Within r2SCAN+rVV10, SrTiO₃ (perovskite, 8 f.u. cell, 4 Ca in place of Sr) (one quasi-random cell, (001) film clamped to the lattice of SrRuO3, space group Pm) (remark: not checked against measurements; for one orientation of the dopants) is found to have an avg. in-plane stress (tensile +, compressive −) of 1.9 GPa and an epitaxial strain (biaxial, positive if tensile) of 1.09 %.